First-principles data

1. GeH4 adsorbed on bare Pt(111), coverage 0.94 per nm², reacted: split into GeH (on Pt) and 3 × H (on Pt), 3 Ge-H bonds opened: RPBE shortest bond from adsorbate Ge to surface Pt 2.41 Å